Relaxed structures from a DFT study of interstitial Co at the perfect 60° dislocation in Si (Fd-3m)

They can include metastable forms and reference structures, such as a clean host or a free molecule. Learned potentials proposed many of the starting structures, and made any amorphous part.

The defect in the dipole's cell (CoSi576, net moment 1 μB), relaxed in r2SCAN:
577
Lattice="18.2425 -18.9558 -1.0481 21.6862 18.9558 0.6063 0 0 15.3992" pbc="T T T"
Si 23.829 -0.4 -0.191
Si 25.971 0.444 -0.208
Si 17.626 -2.761 -0.062
Si 19.834 -16.202 0.019
Si 22.116 -15.402 0.027
Si 22.261 -5.924 0.047
Si 15.477 -3.596 0.007
Si 22.106 -3.559 -0.037
Si 24.314 -2.738 -0.02
Si 15.473 -15.428 0.071
Si 15.639 -13.078 0.14
Si 22.278 -13.033 0.073
Si 24.551 -12.27 0.112
Si 17.845 -12.249 0.092
Si 17.892 -9.889 0.109
Si 24.596 -9.874 0.108
Si 20.103 -9.085 0.083
Si 13.5 -6.83 0.148
Si 20.049 -6.721 0.05
Si 26.844 -6.646 0.117
Si 15.642 -5.949 0.089
Si 29.095 -3.299 0.129
Si 11.297 -3.18 0.144
Si 13.542 -9.147 0.18
Si 26.852 -9.073 0.165
Si 29.097 -5.754 0.179
Si 31.535 -2.611 0.331
Si 10.891 -0.931 0.332
Si 11.342 -9.874 0.35
Si 32.24 -0.293 0.411
Si 9.128 -6.144 0.485
Si 38.791 -0.423 0.51
Si 34.512 0.407 0.505
Si 6.914 -6.787 0.606
Si 9.143 -3.858 0.589
Si 34.934 2.741 0.714
Si 4.99 -2.749 0.758
Si 33.031 6.778 0.887
Si 5.433 -0.413 0.97
Si 7.708 0.308 1.04
Si 1.144 0.412 0.974
Si 30.779 3.862 0.967
Si 30.814 6.146 1.013
Si 29.058 0.909 1.135
Si 8.401 2.618 1.134
Si 28.599 9.862 1.145
Si 28.626 3.152 1.347
Si 10.843 3.288 1.341
Si 10.843 5.743 1.294
Si 26.439 6.818 1.336
Si 13.088 9.061 1.31
Si 26.398 9.136 1.309
Si 24.302 13.066 1.349
Si 17.678 5.912 1.429
Si 24.297 5.936 1.394
Si 13.095 6.634 1.357
Si 19.89 6.71 1.429
Si 19.837 9.074 1.397
Si 15.344 9.863 1.369
Si 22.049 9.878 1.375
Si 22.096 12.237 1.393
Si 15.389 12.259 1.363
Si 17.662 13.027 1.406
Si 24.456 15.418 1.418
Si 15.624 2.725 1.493
Si 22.311 2.748 1.538
Si 17.832 3.546 1.512
Si 24.461 3.583 1.471
Si 17.827 15.397 1.453
Si 20.115 16.19 1.473
Si 13.974 -0.458 1.673
Si 20.539 -0.413 1.72
Si 27.19 -0.292 1.741
Si 16.113 0.388 1.66
Si 22.715 0.405 1.725
Si 18.755 -15.399 1.948
Si 18.755 -3.568 1.879
Si 25.543 -3.497 1.937
Si 14.375 -2.808 1.927
Si 20.939 -2.761 1.866
Si 16.515 -16.235 1.973
Si 18.931 -13.039 2.005
Si 21.17 -12.238 1.998
Si 21.221 -9.87 2.007
Si 16.797 -9.097 2.039
Si 23.458 -9.08 2.022
Si 16.738 -6.744 2.014
Si 23.42 -6.7 1.983
Si 18.922 -5.928 1.967
Si 25.655 -5.883 2.019
Si 12.363 -3.907 2.049
Si 27.785 -2.607 1.991
Si 14.578 -12.261 2.073
Si 14.613 -9.924 2.1
Si 27.975 -9.921 2.108
Si 30.229 -6.617 2.128
Si 12.435 -6.189 2.126
Si 32.517 -5.871 2.232
Si 31.179 0.714 2.248
Si 10.236 -9.162 2.313
Si 32.635 -3.48 2.266
Si 34.985 -2.755 2.34
Si 10.229 -6.862 2.372
Si 35.499 -0.424 2.43
Si 8.124 -2.954 2.55
Si 37.769 0.383 2.454
Si 5.866 -5.968 2.556
Si 5.938 -3.641 2.651
Si 33.962 3.614 2.673
Si 10.845 -0.899 2.777
Si 31.763 2.926 2.799
Si 34.058 5.944 2.781
Si 2.187 -0.399 2.9
Si 4.477 0.404 2.939
Si 8.566 -0.671 2.961
Si 4.957 2.741 2.999
Si 29.715 6.829 2.99
Si 29.698 9.132 3.045
Si 7.302 3.464 3.062
Si 7.422 5.856 3.093
Si 27.548 6.049 3.243
Si 9.71 6.599 3.196
Si 11.964 9.904 3.216
Si 25.31 9.934 3.229
Si 12.151 2.623 3.321
Si 14.288 5.877 3.303
Si 16.523 6.691 3.341
Si 23.193 6.727 3.318
Si 16.483 9.071 3.303
Si 23.138 9.082 3.294
Si 18.721 9.861 3.321
Si 18.772 12.231 3.329
Si 25.344 12.26 3.261
Si 21.013 13.029 3.329
Si 25.55 2.795 3.418
Si 14.398 3.494 3.382
Si 21.179 3.559 3.445
Si 27.634 3.725 3.374
Si 21.008 5.917 3.361
Si 21.187 15.39 3.388
Si 23.432 16.219 3.372
Si 12.69 0.304 3.502
Si 18.996 2.748 3.459
Si 17.221 -0.424 3.627
Si 19.384 0.4 3.617
Si 23.921 -0.392 3.672
Si 26.087 0.485 3.666
Si 22.107 -3.555 3.811
Si 17.634 -2.767 3.794
Si 24.322 -2.74 3.832
Si 19.817 -16.198 3.863
Si 15.466 -15.432 3.909
Si 22.102 -15.396 3.873
Si 22.272 -13.03 3.922
Si 17.841 -12.252 3.939
Si 20.101 -9.086 3.93
Si 20.05 -6.72 3.897
Si 15.64 -5.957 3.944
Si 22.262 -5.923 3.895
Si 15.488 -3.603 3.852
Si 11.22 -2.999 3.859
Si 15.631 -13.078 3.978
Si 24.546 -12.267 3.959
Si 17.889 -9.892 3.957
Si 24.593 -9.875 3.955
Si 26.849 -9.076 4.013
Si 26.838 -6.651 3.966
Si 29.089 -5.763 4.024
Si 29.078 -3.314 3.972
Si 13.544 -9.184 4.058
Si 13.512 -6.873 4.053
Si 11.339 -9.908 4.203
Si 31.502 -2.641 4.179
Si 32.058 -0.305 4.188
Si 9.137 -6.099 4.325
Si 34.401 0.41 4.319
Si 9.135 -3.8 4.415
Si 38.802 -0.43 4.367
Si 6.924 -6.761 4.452
Si 5.014 -2.751 4.624
Si 34.924 2.733 4.567
Si 33.018 6.74 4.744
Si 1.13 0.417 4.819
Si 30.802 3.781 4.798
Si 5.533 -0.425 4.861
Si 30.805 6.079 4.873
Si 7.878 0.288 4.977
Si 8.436 2.624 4.995
Si 28.602 9.885 4.995
Si 10.849 5.747 5.148
Si 26.427 6.854 5.136
Si 26.395 9.165 5.131
Si 10.859 3.296 5.199
Si 24.298 5.942 5.24
Si 13.099 6.636 5.208
Si 13.089 9.061 5.161
Si 19.836 9.074 5.25
Si 15.345 9.861 5.217
Si 22.049 9.878 5.227
Si 22.096 12.239 5.247
Si 15.392 12.253 5.211
Si 24.307 13.063 5.211
Si 15.613 2.724 5.34
Si 28.709 2.988 5.321
Si 24.452 3.587 5.335
Si 17.675 5.908 5.281
Si 19.888 6.708 5.283
Si 17.665 13.017 5.257
Si 17.831 15.383 5.306
Si 24.471 15.417 5.283
Si 20.114 16.185 5.322
Si 22.303 2.754 5.386
Si 17.829 3.54 5.363
Si 13.844 -0.504 5.497
Si 16.01 0.376 5.495
Si 22.708 0.409 5.54
Si 20.546 -0.415 5.551
Si 18.759 -3.573 5.732
Si 20.941 -2.762 5.715
Si 27.229 -0.329 5.658
Si 16.499 -16.234 5.821
Si 18.745 -15.404 5.8
Si 21.165 -12.243 5.85
Si 23.414 -6.707 5.834
Si 18.929 -5.931 5.818
Si 12.291 -3.741 5.812
Si 25.535 -3.511 5.79
Si 14.378 -2.813 5.764
Si 27.781 -2.644 5.848
Si 18.924 -13.044 5.856
Si 14.593 -12.279 5.928
Si 21.216 -9.874 5.857
Si 16.8 -9.097 5.89
Si 23.455 -9.087 5.872
Si 16.746 -6.743 5.864
Si 12.387 -6.066 5.942
Si 25.649 -5.894 5.871
Si 14.629 -9.953 5.96
Si 27.975 -9.918 5.957
Si 30.227 -6.616 5.977
Si 32.518 -5.878 6.078
Si 32.637 -3.491 6.108
Si 10.242 -9.151 6.153
Si 10.222 -6.847 6.211
Si 34.982 -2.76 6.184
Si 35.456 -0.424 6.239
Si 31.355 0.65 6.199
Si 37.744 0.384 6.287
Si 5.882 -5.961 6.412
Si 8.185 -2.952 6.423
Si 29.073 0.877 6.367
Si 5.982 -3.63 6.515
Si 33.998 3.615 6.545
Si 34.073 5.942 6.638
Si 2.163 -0.394 6.731
Si 4.435 0.415 6.749
Si 31.812 2.924 6.66
Si 4.953 2.746 6.836
Si 29.714 6.834 6.83
Si 8.768 -0.728 6.918
Si 7.301 3.478 6.9
Si 7.42 5.865 6.937
Si 29.705 9.137 6.887
Si 9.709 6.604 7.044
Si 27.588 3.889 7.147
Si 27.505 6.17 7.063
Si 23.142 9.084 7.145
Si 11.963 9.905 7.065
Si 25.327 9.909 7.089
Si 25.362 12.246 7.117
Si 12.154 2.592 7.18
Si 14.395 3.483 7.235
Si 14.284 5.869 7.155
Si 21.016 5.915 7.212
Si 16.518 6.688 7.192
Si 23.201 6.73 7.17
Si 16.48 9.069 7.153
Si 18.717 9.86 7.174
Si 18.767 12.229 7.184
Si 21.007 13.028 7.18
Si 21.177 15.389 7.238
Si 23.415 16.224 7.215
Si 18.996 2.747 7.309
Si 25.57 2.792 7.259
Si 21.18 3.555 7.3
Si 17.22 -0.42 7.444
Si 12.753 0.278 7.425
Si 19.396 0.399 7.449
Si 23.809 -0.405 7.507
Si 25.946 0.435 7.489
Si 17.626 -2.762 7.637
Si 19.827 -16.202 7.709
Si 22.111 -15.403 7.722
Si 20.047 -6.724 7.75
Si 22.258 -5.927 7.746
Si 15.477 -3.599 7.707
Si 22.103 -3.562 7.662
Si 24.31 -2.741 7.679
Si 15.466 -15.437 7.776
Si 15.633 -13.086 7.839
Si 22.275 -13.035 7.771
Si 17.84 -12.253 7.791
Si 24.549 -12.272 7.81
Si 17.889 -9.893 7.808
Si 24.594 -9.877 7.806
Si 20.1 -9.088 7.782
Si 13.5 -6.835 7.848
Si 26.841 -6.652 7.817
Si 15.641 -5.952 7.788
Si 29.088 -3.311 7.829
Si 11.298 -3.18 7.844
Si 13.541 -9.154 7.879
Si 26.85 -9.077 7.864
Si 29.093 -5.763 7.878
Si 11.344 -9.888 8.05
Si 31.53 -2.658 8.031
Si 10.892 -0.931 8.031
Si 32.212 -0.357 8.1
Si 9.128 -6.144 8.184
Si 38.781 -0.422 8.218
Si 34.482 0.384 8.201
Si 6.914 -6.788 8.307
Si 9.143 -3.858 8.288
Si 34.931 2.712 8.442
Si 4.989 -2.748 8.457
Si 30.826 3.824 8.646
Si 33.031 6.76 8.59
Si 5.433 -0.413 8.669
Si 7.708 0.309 8.739
Si 1.137 0.412 8.676
Si 30.818 6.114 8.72
Si 29.005 0.89 8.797
Si 8.401 2.618 8.832
Si 28.599 9.862 8.846
Si 28.658 3.146 9.05
Si 10.843 3.288 9.04
Si 10.842 5.742 8.994
Si 26.441 6.816 9.04
Si 13.087 9.06 9.01
Si 26.399 9.134 9.01
Si 24.301 13.067 9.049
Si 17.677 5.913 9.129
Si 24.298 5.935 9.095
Si 13.095 6.634 9.056
Si 19.889 6.71 9.129
Si 19.836 9.074 9.098
Si 15.344 9.861 9.069
Si 22.048 9.878 9.075
Si 22.095 12.238 9.094
Si 15.389 12.256 9.064
Si 17.661 13.026 9.111
Si 24.455 15.418 9.118
Si 15.623 2.725 9.193
Si 22.311 2.747 9.24
Si 17.831 3.547 9.212
Si 24.463 3.581 9.174
Si 17.823 15.397 9.165
Si 20.111 16.19 9.176
Si 13.975 -0.458 9.373
Si 20.537 -0.414 9.423
Si 27.155 -0.307 9.437
Si 16.114 0.388 9.36
Si 22.713 0.404 9.429
Si 18.767 -15.397 9.644
Si 18.755 -3.569 9.579
Si 25.539 -3.502 9.636
Si 14.376 -2.809 9.626
Si 20.939 -2.762 9.566
Si 16.534 -16.238 9.666
Si 18.933 -13.037 9.703
Si 21.171 -12.238 9.697
Si 21.221 -9.87 9.706
Si 16.794 -9.102 9.739
Si 23.458 -9.082 9.721
Si 16.736 -6.747 9.713
Si 23.418 -6.702 9.683
Si 18.921 -5.93 9.667
Si 25.652 -5.887 9.718
Si 12.364 -3.908 9.748
Si 27.778 -2.615 9.691
Si 14.57 -12.272 9.773
Si 14.609 -9.933 9.8
Si 27.974 -9.923 9.808
Si 30.227 -6.622 9.829
Si 12.435 -6.19 9.825
Si 32.516 -5.881 9.936
Si 31.097 0.634 9.896
Si 10.237 -9.162 10.008
Si 32.629 -3.495 9.977
Si 34.973 -2.746 10.05
Si 10.23 -6.862 10.069
Si 35.461 -0.403 10.145
Si 8.124 -2.953 10.248
Si 37.746 0.387 10.16
Si 5.865 -5.966 10.254
Si 5.938 -3.639 10.35
Si 33.97 3.585 10.408
Si 10.845 -0.899 10.476
Si 31.746 2.805 10.488
Si 34.05 5.922 10.488
Si 2.187 -0.399 10.598
Si 4.476 0.404 10.637
Si 8.567 -0.671 10.66
Si 4.955 2.741 10.695
Si 29.722 6.823 10.688
Si 29.7 9.127 10.743
Si 7.301 3.463 10.76
Si 7.421 5.855 10.792
Si 27.556 6.042 10.943
Si 9.709 6.597 10.895
Si 11.962 9.901 10.916
Si 25.309 9.934 10.928
Si 12.15 2.623 11.021
Si 14.287 5.877 11.003
Si 16.521 6.692 11.041
Si 23.192 6.727 11.018
Si 16.482 9.072 11.004
Si 23.137 9.082 10.994
Si 18.72 9.861 11.022
Si 18.771 12.23 11.032
Si 25.344 12.26 10.96
Si 21.012 13.03 11.029
Si 25.562 2.797 11.117
Si 14.397 3.494 11.082
Si 21.177 3.558 11.145
Si 27.653 3.717 11.075
Si 21.008 5.917 11.061
Si 21.186 15.391 11.088
Si 23.431 16.219 11.072
Si 12.69 0.304 11.201
Si 18.994 2.748 11.159
Si 17.221 -0.424 11.328
Si 19.384 0.401 11.319
Si 23.925 -0.39 11.377
Si 26.092 0.488 11.374
Si 22.109 -3.553 11.511
Si 17.634 -2.767 11.494
Si 24.324 -2.739 11.532
Si 19.826 -16.198 11.561
Si 15.561 -15.401 11.626
Si 22.107 -15.396 11.572
Si 22.274 -13.03 11.621
Si 17.856 -12.24 11.639
Si 20.107 -9.08 11.63
Si 20.052 -6.717 11.596
Si 15.641 -5.956 11.643
Si 22.265 -5.92 11.594
Si 15.488 -3.602 11.552
Si 11.22 -3 11.557
Si 15.645 -13.05 11.682
Si 24.547 -12.268 11.658
Si 17.895 -9.883 11.657
Si 24.593 -9.876 11.655
Si 26.847 -9.078 11.713
Si 26.836 -6.655 11.666
Si 29.084 -5.768 11.724
Si 29.071 -3.322 11.672
Si 13.545 -9.181 11.757
Si 13.513 -6.871 11.751
Si 11.339 -9.899 11.9
Si 31.486 -2.649 11.883
Si 32.026 -0.304 11.855
Si 9.137 -6.098 12.022
Si 34.337 0.432 12.031
Si 6.923 -6.759 12.148
Si 9.135 -3.799 12.113
Si 38.798 -0.427 12.062
Si 5.014 -2.75 12.323
Si 35.057 2.783 12.272
Si 33.022 6.751 12.44
Si 1.129 0.418 12.516
Co 32.857 2.347 12.472
Si 30.807 3.777 12.468
Si 5.534 -0.425 12.559
Si 30.817 6.076 12.57
Si 7.879 0.287 12.677
Si 8.434 2.624 12.694
Si 28.601 9.888 12.689
Si 10.849 5.747 12.848
Si 26.429 6.853 12.831
Si 26.396 9.164 12.828
Si 10.858 3.297 12.899
Si 24.299 5.942 12.939
Si 13.099 6.636 12.908
Si 13.089 9.061 12.861
Si 19.836 9.073 12.949
Si 15.344 9.861 12.921
Si 22.049 9.878 12.926
Si 22.097 12.239 12.945
Si 15.391 12.254 12.917
Si 24.308 13.063 12.91
Si 15.612 2.725 13.04
Si 28.727 2.977 13.029
Si 24.451 3.588 13.028
Si 17.674 5.909 12.981
Si 19.887 6.707 12.982
Si 17.663 13.02 12.958
Si 17.828 15.388 13.006
Si 24.471 15.418 12.981
Si 20.112 16.187 13.021
Si 22.303 2.754 13.083
Si 17.827 3.541 13.062
Si 13.843 -0.503 13.196
Si 16.009 0.376 13.195
Si 22.715 0.41 13.245
Si 20.551 -0.413 13.254
Si 18.761 -3.57 13.432
Si 20.943 -2.76 13.416
Si 27.262 -0.315 13.362
Si 16.537 -16.238 13.543
Si 18.772 -15.401 13.505
Si 23.417 -6.704 13.534
Si 18.931 -5.928 13.518
Si 12.291 -3.739 13.511
Si 25.539 -3.506 13.491
Si 14.378 -2.812 13.464
Si 27.785 -2.638 13.548
Si 18.932 -13.039 13.558
Si 14.596 -12.266 13.632
Si 21.17 -12.239 13.55
Si 21.219 -9.871 13.558
Si 16.804 -9.091 13.59
Si 23.458 -9.084 13.572
Si 16.748 -6.738 13.564
Si 12.387 -6.064 13.641
Si 25.651 -5.889 13.571
Si 14.632 -9.943 13.66
Si 27.975 -9.917 13.658
Si 30.229 -6.612 13.677
Si 32.517 -5.866 13.782
Si 32.637 -3.474 13.812
Si 10.241 -9.145 13.85
Si 10.221 -6.843 13.909
Si 34.982 -2.742 13.879
Si 35.453 -0.398 13.927
Si 31.406 0.692 13.87
Si 37.747 0.389 13.983
Si 5.882 -5.96 14.11
Si 8.185 -2.952 14.122
Si 29.119 0.884 14.088
Si 5.982 -3.63 14.214
Si 34.002 3.655 14.221
Si 34.073 5.967 14.335
Si 2.165 -0.394 14.428
Si 4.436 0.415 14.447
Si 31.788 2.993 14.418
Si 4.954 2.746 14.537
Si 29.713 6.842 14.518
Si 8.768 -0.728 14.617
Si 7.301 3.478 14.601
Si 7.42 5.865 14.638
Si 29.704 9.144 14.58
Si 9.71 6.605 14.744
Si 27.583 3.89 14.835
Si 27.506 6.172 14.76
Si 23.143 9.084 14.844
Si 11.964 9.908 14.766
Si 25.327 9.909 14.786
Si 25.362 12.247 14.815
Si 12.153 2.592 14.88
Si 14.394 3.484 14.935
Si 14.284 5.869 14.855
Si 21.016 5.916 14.911
Si 16.518 6.688 14.892
Si 23.2 6.731 14.868
Si 16.48 9.068 14.854
Si 18.718 9.859 14.872
Si 18.768 12.228 14.881
Si 21.008 13.027 14.878
Si 21.179 15.388 14.935
Si 23.416 16.224 14.914
Si 18.997 2.748 15.008
Si 25.567 2.794 14.951
Si 21.181 3.555 14.997
Si 17.22 -0.419 15.143
Si 12.751 0.278 15.125
Si 19.396 0.4 15.149
